Simulation summary

| formula | space group | method | remark | formation energy [eV/atom] |
|---|---|---|---|---|
| Nd2Mn5B4 | Pbam | PBE | - | 0.01 |
| Nb2W2Se5Te3 | P3m1 | rev-vdW-DF2 | - | -0.50 |
| SnPbGeSiO8 | P2 | MACE-MPA-0 (machine-learned potential) | - | -1.71 |
| cadmium manganese telluride (CdMnTe2) | I-42d | PBEsol | not the ground state | -0.14 |
| Cs3Sr | Pm-3m | PBEsol | - | 0.13 |
| Ga8As5Sb3 | Cm | vdW-DF-cx | - | -0.22 |
| CaGe2 | P-3m1 | TPSS | doubtful: it includes the strain energy of another functional's geometry | -0.52 |
| tantalum platinum silicide (TaPt7Si8) | Pm | MACE-MPA-0 (machine-learned potential) | - | -0.63 |
| NaY3S3TeSe | P-6 | PET-OMAD-S (machine-learned potential) | - | -1.35 |
| MnBi2F12 | I-42d | PBE+U | - | -2.36 |
| SnNbS4 | P3m1 | r²SCAN | doubtful: it includes the strain energy of another functional's geometry | -0.79 |
| Cs2ThF6 | P-62m | PBEsol | - | -3.60 |